crystal	case	functional	remark	result
gas-phase reaction Si(NMe2)3(acac) → Si(NMe2)2(acac) + NMe2	acac: acetylacetonato	PBE0-D3(BJ)	not checked against measurements	bond dissociation enthalpy at 298 K 184.9 kJ/mol; reaction entropy at 298 K and 1 bar 176 J/(mol K)
gas-phase reaction CI2 → CI + I	-	ωB97M-V//PBE0-D3(BJ)	-	bond dissociation enthalpy at 298 K 184.0 kJ/mol; Gibbs energy of reaction at 298 K and 1 bar 150 kJ/mol; Gibbs energy of reaction at 500 K and 1 bar 126 kJ/mol; Gibbs energy of reaction at 700 K and 1 bar 102 kJ/mol
the gas-phase reaction RhCp(CO)(CNMe) → RhCp(CNMe) + CO	CNMe: methyl isocyanide	CCSD(T)//PBE0-D3(BJ)	not checked against measurements; a ground state's spin is unsure	bond dissociation enthalpy at 298 K 243.0 kJ/mol
gas-phase reaction As(SiMe3)Cl2 → AsCl2 + SiMe3	-	ωB97M(2)//PBE0-D3(BJ)	-	bond dissociation enthalpy at 298 K 272.1 kJ/mol
gas-phase reaction HfF(NMe2)3 → HfF(NMe2)2 + NMe2	-	ωB97M(2)//PBE0-D3(BJ)	not checked against measurements	bond dissociation enthalpy at 298 K 396.0 kJ/mol
gas-phase reaction WCl3 → WCl2 + Cl	-	ωB97M-V//PBE0-D3(BJ)	a ground state's spin is unsure	bond dissociation enthalpy at 298 K 429.6 kJ/mol; Gibbs energy of reaction at 298 K and 1 bar 389 kJ/mol; Gibbs energy of reaction at 500 K and 1 bar 361 kJ/mol; Gibbs energy of reaction at 700 K and 1 bar 333 kJ/mol
the gas-phase reaction Sn(NMe2)2(OiPr)2 → Sn(NMe2)2(OiPr) + OiPr	-	ωB97M-V//PBE0-D3(BJ)	not checked against measurements	bond dissociation enthalpy at 298 K 321.0 kJ/mol; Gibbs energy of reaction at 298 K and 1 bar 261 kJ/mol; Gibbs energy of reaction at 500 K and 1 bar 218 kJ/mol; Gibbs energy of reaction at 700 K and 1 bar 175 kJ/mol
gas-phase reaction ZrCp2(NEt2)2 → ZrCp2(NEt2) + NEt2	-	r²SCAN-D4//PBE0-D3(BJ)	not checked against measurements	bond dissociation enthalpy at 298 K 255.7 kJ/mol
gas-phase reaction HfCp(NEtMe)3 → HfCp(NEtMe)2 + NEtMe	-	ωB97M(2)//PBE0-D3(BJ)	not checked against measurements	bond dissociation enthalpy at 298 K 383.7 kJ/mol
the gas-phase reaction Ti(NMe2)4(OH2) → Ti(NMe2)4 + H2O	-	ωB97M-V//PBE0-D3(BJ)	not checked against measurements; a ligand is only loosely held	bond dissociation enthalpy at 298 K 20.0 kJ/mol; Gibbs energy of reaction at 298 K and 1 bar -17 kJ/mol; Gibbs energy of reaction at 500 K and 1 bar -43 kJ/mol; Gibbs energy of reaction at 700 K and 1 bar -68 kJ/mol
gas-phase reaction WCl4(NH2)2 → WCl3(NH2)2 + Cl	-	PBE0-D3(BJ)	-	bond dissociation enthalpy at 298 K 208.6 kJ/mol; reaction entropy at 298 K and 1 bar 146 J/(mol K)
gas-phase reaction BiPh3 → BiPh2 + Ph	-	ωB97M(2)//PBE0-D3(BJ)	not checked against measurements	bond dissociation enthalpy at 298 K 267.0 kJ/mol
gas-phase reaction VF4 → VF3 + F	-	ωB97M(2)//PBE0-D3(BJ)	-	bond dissociation enthalpy at 298 K 455.1 kJ/mol
gas-phase reaction PbH3 → PbH2 + H	-	ωB97M(2)//PBE0-D3(BJ)	-	bond dissociation enthalpy at 298 K 134.9 kJ/mol
gas-phase reaction HfCl4(CO) → HfCl4 + CO	-	ωB97M(2)//PBE0-D3(BJ)	not checked against measurements	bond dissociation enthalpy at 298 K 23.4 kJ/mol
gas-phase reaction GaI3 → GaI2 + I	-	ωB97M(2)//PBE0-D3(BJ)	not checked against measurements	bond dissociation enthalpy at 298 K 272.7 kJ/mol
gas-phase reaction Mo(OEt)6 → Mo(OEt)5 + OEt	-	PBE0-D3(BJ)	not checked against measurements	bond dissociation enthalpy at 298 K 202.0 kJ/mol; reaction entropy at 298 K and 1 bar 222 J/(mol K)
gas-phase reaction Mo(OH)6 → Mo(OH)5 + OH	-	PBE0-D3(BJ)	not checked against measurements	bond dissociation enthalpy at 298 K 205.5 kJ/mol; reaction entropy at 298 K and 1 bar 185 J/(mol K)
the gas-phase reaction SbCl2(NMe2) → SbCl2 + NMe2	-	r²SCAN-D4//PBE0-D3(BJ)	not checked against measurements	bond dissociation enthalpy at 298 K 213.6 kJ/mol
the gas-phase reaction Pt(guan)2 → Pt(guan) + guan	guan: N,N'-diisopropyl-2-dimethylamidoguanidinato	ωB97M(2)//PBE0-D3(BJ)	not checked against measurements	bond dissociation enthalpy at 298 K 481.9 kJ/mol
gas-phase reaction ReMe(CO)5 → ReMe(CO)4 + CO	-	ωB97M-V//PBE0-D3(BJ)	not checked against measurements	bond dissociation enthalpy at 298 K 151.1 kJ/mol; Gibbs energy of reaction at 298 K and 1 bar 102 kJ/mol; Gibbs energy of reaction at 500 K and 1 bar 67 kJ/mol; Gibbs energy of reaction at 700 K and 1 bar 32 kJ/mol
gas-phase reaction GaCl3(OMe2) → GaCl3 + Me2O	-	PBE0-D3(BJ)	this method missed its lab check	bond dissociation enthalpy at 298 K 95.7 kJ/mol; reaction entropy at 298 K and 1 bar 151 J/(mol K)
gas-phase reaction W(iBu)F5 → WF5 + iBu	-	r²SCAN-D4//PBE0-D3(BJ)	-	bond dissociation enthalpy at 298 K 203.6 kJ/mol
gas-phase reaction NbOCl3 → NbOCl2 + Cl	-	PBE0-D3(BJ)	not checked against measurements	bond dissociation enthalpy at 298 K 436.4 kJ/mol; reaction entropy at 298 K and 1 bar 153 J/(mol K)
the gas-phase reaction VCl3(NHMe) → VCl3 + NHMe	-	CCSD(T)//PBE0-D3(BJ)	not checked against measurements; the program warned about an electronic state	bond dissociation enthalpy at 298 K 313.1 kJ/mol
gas-phase reaction SiH2(C2H4) → SiH2 + C2H4	-	PBE0-D3(BJ)	not checked against measurements	bond dissociation enthalpy at 298 K 218.3 kJ/mol; reaction entropy at 298 K and 1 bar 160 J/(mol K)
gas-phase reaction Sb(NMe2)2 → Sb(NMe2) + NMe2	-	PBE0-D3(BJ)	not checked against measurements; a ground state's spin is unsure	bond dissociation enthalpy at 298 K 195.6 kJ/mol; reaction entropy at 298 K and 1 bar 185 J/(mol K)
the gas-phase reaction BiH2(iPr) → BiH2 + iPr	-	ωB97M(2)//PBE0-D3(BJ)	not checked against measurements	bond dissociation enthalpy at 298 K 186.7 kJ/mol
gas-phase reaction SiCl3(iPr-amd) → SiCl3 + iPr-amd	iPr-amd: N,N'-diisopropylacetamidinato	ωB97M(2)//PBE0-D3(BJ)	not checked against measurements	bond dissociation enthalpy at 298 K 425.8 kJ/mol
gas-phase reaction Hf(NEtMe)(OMe)3 → Hf(OMe)3 + NEtMe	-	CCSD(T)//PBE0-D3(BJ)	not checked against measurements	bond dissociation enthalpy at 298 K 380.7 kJ/mol
gas-phase reaction MnCp(CO)3 → MnCp(CO)2 + CO	-	ωB97M(2)//PBE0-D3(BJ)	this method missed its lab check; far from the other functionals; a ground state's spin is unsure	bond dissociation enthalpy at 298 K 310.9 kJ/mol
gas-phase reaction XeF2 → XeF + F	-	ωB97M-V//PBE0-D3(BJ)	not checked against measurements	bond dissociation enthalpy at 298 K 233.0 kJ/mol; Gibbs energy of reaction at 298 K and 1 bar 188 kJ/mol; Gibbs energy of reaction at 500 K and 1 bar 157 kJ/mol; Gibbs energy of reaction at 700 K and 1 bar 127 kJ/mol